Sn2InI5 in I4/mcm, #140 by an independent-particle absorption spectrum (r2SCAN+rVV10, shifted to HSE06's gap) -> 589 nm birefringence 0.245, real refractive index (589 nm) 3.20, calculated optical absorption edge minus bandgap 0.52 eV
ScLuSe3 in R-3, #148, gap: own, wavelength: 589, thickness: 500 by r2SCAN meta-GGA -> 589 nm birefringence 0.419
Al3InSe4 in R3m, #160 by an independent-particle absorption spectrum (r2SCAN+rVV10, shifted to HSE06's gap) -> 589 nm birefringence 0.068, real refractive index (589 nm) 2.76, calculated optical absorption edge minus bandgap 0.92 eV
InTe in P63/mmc, #194 by an independent-particle absorption spectrum (r2SCAN+rVV10, shifted to HSE06's gap) -> 589 nm birefringence 0.178, real refractive index (589 nm) 3.57, calculated optical absorption edge minus bandgap 0.28 eV